DFT results

With r²SCAN+rVV10, we obtain for a vacuum-separated HfO2 (110) slab containing 6 cation planes and constructed from the tetragonal structure (space group P42/nmc) (indices for (a, b, c) = (3.6, 3.6, 5.2) Å, 2 H2O(ads) per 26 Å² on each side) (remark: not checked against measurements; it may have no barrier to the lower form; only metastable) a surface stress along the cell's 5.04 Å edge (positive if tensile) of -1.01 N/m, a surface stress perpendicular to the cell's 5.04 Å edge (positive if tensile) of 0.17 N/m and a magnitude of the shear surface stress along the cell's 5.04 Å edge of 0.01 N/m.
Calculations on a slab model of the orthorhombic Pca21 Hf0.5Zr0.5O2 (100) surface (free-standing, 2 cation layers) (P ∥ c, alt. Hf/Zr planes, O swapped for 2 F on both sides, 2× per side per 26 Å²) with r²SCAN+rVV10 (remark: not checked against measurements) yield a surface stress along the cell's 5.04 Å edge (positive if tensile) of 0.43 N/m, a surface stress perpendicular to the cell's 5.04 Å edge (positive if tensile) of -0.42 N/m and a magnitude of the shear surface stress along the cell's 5.04 Å edge of 0.61 N/m.